Formula & Symmetry & Case & Method & Remark & Result \\
\hline
Ti$_6$Ge$_2$Si & P31m, trigonal & - & DFT-r2SCAN & - & unit cell dimension a 6.885 Å; lattice parameter c 3.519 Å \\
pentamolybdenum trisilicide & C2/c, monoclinic & Cu$_{Si}$ (next to 8 Mo and 2 Si), 1 in every 12 substituted & DFT-PBEsol & - & near-Fermi-level density of states (DOS, window half-width ≈ 0.4 eV) 0.618 states/eV per atom \\
Ag$_4$Cu & - & (001) film, thickness ≈ 11 Å, indexed as {103} in the underlying tetragonal cell, Au substituted for the outermost Ag & DFT-HSE06 & doubtful & work function φ 4.71 eV \\
half-Heusler TiPtGe & F-43m & Bi substituting for Pt, 25% Bi & PBEsol+SOC & - & M$_{tot}$ per cell 3.028 μ_B; maximum local spin moment 0.555 μ_B; maximum absolute site-resolved orbital moment m$_{orb}$ 0.009 μ_B \\